Task: estimate the r2SCAN meta-GGA result for rhombohedral SrLa2HfO6 [R3].
Answer: mean phonon frequency (Sr) 157 cm-1, mean phonon frequency (La) 132 cm-1, mean phonon frequency (Hf) 157 cm-1 and mean phonon frequency (O) 368 cm-1